DFT results

Calculations on LaCoIr3B4 (space group P2) with r2SCAN meta-GGA yield an average volume per atom of 12.5 A^3/atom.